LAK on r2SCAN geometries run on InGaZnO4 with an amorphous structure, O atom (neighbours Ga at 1.98 Å (which has 4 O), In at 2.13 Å (5 O), Zn at 2.16 Å (5 O), In at 2.20 Å (5 O); 2.27 Å from the defect) at an O vacancy (charge +2; the missing O was bonded to 1 In, 2 Ga and 1 Zn; nearest metals Ga at 2.3 Å, In at 2.4 Å, Ga at 2.5 Å, Ga at 2.8 Å and Zn at 2.9 Å) (remark: such values missed their lab check; a learned potential made the glass) finished: ¹⁷O quadrupole coupling C_Q (eQV_zz/h) = 3.20 MHz, η (EFG) = 0.04